{"formula": "GaZn3B6PO12", "sg": "R3m", "xc": "r2SCAN shifted to the HSE06 gap", "refractive index at 589 nm (across c)": 1.86, "refractive index at 589 nm (along c)": 1.89}
{"formula": "Sr2LaPuO6", "sg": "P21/c", "xc": "r2SCAN shifted to the HSE06 gap", "refractive index at 589 nm (nearly perpendicular to the ab plane)": 2.00, "refractive index at 589 nm (along b)": 2.02, "refractive index at 589 nm (at 8° from a)": 2.02}
{"formula": "TaCo2Sr3O9", "sg": "C2", "xc": "r2SCAN+U shifted to the HSE06 gap", "refractive index at 589 nm (at 29° from a)": 1.84, "refractive index at 589 nm (along b)": 2.90, "refractive index at 589 nm (at 30° from c)": 3.19}
{"formula": "CrAgF4", "sg": "Cmmm", "xc": "r2SCAN+U shifted to the HSE06 gap", "refractive index at 589 nm (along a)": 1.72, "refractive index at 589 nm (along b)": 1.59, "refractive index at 589 nm (along c)": 1.65}